Simulation summary

ScSiTe₃(0001) surface (space group No. 148) / r2SCAN / surface formation energy: 0.0 J/m2
ScCd2 (space group P6222), (11-21) surface / r2SCAN / surface formation energy: 0.8 J/m2
Ag₆MgLi(110) surface (space group No. 225) / r2SCAN / surface formation energy: 1.0 J/m2
TaHfAs₂(202̄1) surface (space group No. 187) / r2SCAN+rVV10 / surface formation energy: 1.6 J/m2
W₂TaCsN₆(102) surface (space group No. 141) / r2SCAN (remark: perhaps lowered by a distortion) / surface formation energy: 1.4 J/m2
CsTaI6 (space group C2/c), (110) surface / r2SCAN+rVV10 / surface formation energy: 0.2 J/m2
Ga₄GeN₅(312) surface (space group No. 82) / r2SCAN+rVV10 / surface formation energy: 1.1 J/m2
ZrTe₂S(102̄) surface (space group No. 11) / r2SCAN+D4 / surface formation energy: 0.2 J/m2
WNb₃(331) surface (space group No. 225) / r2SCAN / surface formation energy: 2.7 J/m2
ordered In₀.₇₅Ga₀.₂₅N(010) surface (space group No. 31) / r2SCAN+rVV10 / surface formation energy: 1.7 J/m2
SnZn₂SiN₄(102) surface (space group No. 82) / r2SCAN (remark: may be polar) / surface formation energy: 2.0 J/m2
Ir₃Ni(211) surface (space group No. 221) / r2SCAN / surface formation energy: 2.7 J/m2
Ga₃V₁₁TiSi(312̄) surface (space group No. 8) / PBEsol / surface formation energy: 2.5 J/m2
Ni₂Fe(114) surface (space group No. 141) / r2SCAN / surface formation energy: 2.4 J/m2
Al3Te5 (space group P21/c), (10-1) surface / r2SCAN / surface formation energy: 0.3 J/m2
VNbBaO₆(103) surface (space group No. 26) / r2SCAN+rVV10 / surface formation energy: 0.9 J/m2
Li₂SiP₂(121) surface (space group No. 43) / r2SCAN / surface formation energy: 0.8 J/m2
Ga₂Pt₃(011̄8) surface (space group No. 148) / PBEsol / surface formation energy: 1.4 J/m2
BaSiP₂O₈(112) surface (space group No. 12) / r2SCAN / surface formation energy: 0.8 J/m2
VO₂(100) surface (space group No. 60) / r2SCAN / surface formation energy: 0.9 J/m2
Ni₂Sc₂GeTe(112) surface (space group No. 122), spin polarisation off / r2SCAN (remark: may be polar) / surface formation energy: 1.5 J/m2
Al₂GeSe(110) surface (space group No. 122) / r2SCAN / surface formation energy: 0.7 J/m2
ordered Mg₀.₅Zn₀.₅Cl₂(113) surface (space group No. 10) / r2SCAN / surface formation energy: 0.1 J/m2
PdOsZrHfSb₂(010) surface (space group No. 25) / r2SCAN (remark: may be polar) / surface formation energy: 1.7 J/m2